First-principles data

formula	space group	case	theory	remark	total spin moment m$_{s}$ of the cell [μB]	highest spin magnetic moment among all atomic sites [μB]
trigonal ordered HgSe$_{0.75}$Te$_{0.25}$	P3m1, #156	Ag$_{Hg}$ defect (site 1 of 4), 1/16 substitution	r2SCAN+D3(BJ)	doubtful: the moment doesn't fit the electron count, so bands are partly filled on this k-mesh	0.667	0.084
NiPS3	C2/m	neutral S-on-P antisite, 30-atom cell	PBE	doubtful	0.145	1.014
K2MgZnF6	Fm-3m	neutral Mg-on-K antisite, 30-atom cell	revPBE+D3	doubtful	0.000	0.000
rhombohedral ordered In$_{0.5}$Al$_{0.5}$Sb	R3m, #160	neutral Va$_{Sb}$ defect (next to 1 Al and 3 In), 28-atom simulation cell	PBE	doubtful	0.010	0.002